Calculated properties

According to HSE, Ag substituting for Cu (next to 10 Cu and 2 Ti) in TiCu8 [I4/mmm] (1 in 24) has a density of states within about 0.4 eV of the Fermi energy of 0.465 states/eV per atom.

At the rVV10 level, Pt₃TeS₂Se₃ [Cm] shows a density of states within about 0.4 eV of the Fermi energy of 0.286 states/eV per atom.

According to HSE12s, a neutral Te vacancy (next to 2 Ga and 4 In) in In4Ga3Te6Se [P-1] (28-atom cell) has a density of states within about 0.4 eV of the Fermi energy of 0.301 states/eV per atom.

At the GGA-PBEsol level, O-site As (As_O) (site 1 of 2) in nine-layer rhombohedral BaRuO₃ (1 in 18) shows a density of states within about 0.4 eV of the Fermi energy of 0.603 states/eV per atom.

According to r2SCAN+D3(BJ), ordered WTe₀.₇₅S₁.₂₅ [Pm] has a density of states within about 0.4 eV of the Fermi energy of 0.222 states/eV per atom and a ΔH_mix relative to WTe₂ (Pmn21) and WS₂ (Pmn21) of -14.08 meV per atom.

According to r²SCAN, Ca₄In₃ [R3̄] has a density of states within about 0.4 eV of the Fermi energy of 0.470 states/eV per atom.

According to GGA-PBEsol, the neutral Pd vacancy (V_Pd) (site 2 of 4) in Pd₉Cu₂Bi [P4/mmm] (24-atom cell) has a density of states within about 0.4 eV of the Fermi energy of 0.822 states/eV per atom.

At the HSE level, Y2MnPt3Al4 [P-4m2] shows a density of states within about 0.4 eV of the Fermi energy of 0.485 states/eV per atom, an electron spin polarization in an energy window around EF of -1.69 % and a largest local magnetic moment (spin contribution) of 4.146 μ_B.

At the DFT-LDA level, a neutral Au-on-Ag antisite in MnAu9Ag2 [P4/mmm] (24-atom cell) (remark: not the ground state) shows a density of states within about 0.4 eV of the Fermi energy of 0.369 states/eV per atom, an electron spin polarization in an energy window around EF of -22.05 %, a total magnetization of the cell of 8.826 μ_B and a largest local magnetic moment (spin contribution) of 4.086 μ_B.

At the DFT-LDA level, Sn-site Ga (Ga_Sn) (next to 1 Ge and 3 Sn) in Sn₅Ge₇ [P3] (1 in 15) shows a density of states within about 0.4 eV of the Fermi energy of 0.134 states/eV per atom.

At the r2SCAN+D3(BJ) level, Zr₃NbC₂N₂ [P6̄m2] shows a density of states within about 0.4 eV of the Fermi energy of 0.299 states/eV per atom.

According to r²SCAN, Sc₃ZnAl₂ [P4/mmm] has a density of states within about 0.4 eV of the Fermi energy of 0.510 states/eV per atom.

According to r²SCAN, the neutral S vacancy (V_S) (next to 1 Fe and 3 Ni) in FeCoNi₄S₈ [I4̄m2] (28-atom cell) (remark: doubtful) has a density of states within about 0.4 eV of the Fermi energy of 0.444 states/eV per atom, an electron spin polarization in an energy window around EF of -45.51 %, a total magnetization of the cell of 5.362 μ_B and a largest local magnetic moment (spin contribution) of 3.147 μ_B.

According to r2SCAN+D3(BJ), a neutral O interstitial in YIn7 [Fm-3m] (32-atom cell) has a density of states within about 0.4 eV of the Fermi energy of 0.457 states/eV per atom.

According to mTASK, La₃HfSb₅ [P6₃/mcm] has a density of states within about 0.4 eV of the Fermi energy of 0.251 states/eV per atom.

At the r²SCAN level, Sn-site In (In_Sn) in Ba₂Sr₃Ga₅Sn [P6̄m2] (1 in 4) (remark: doubtful) shows a density of states within about 0.4 eV of the Fermi energy of 0.354 states/eV per atom.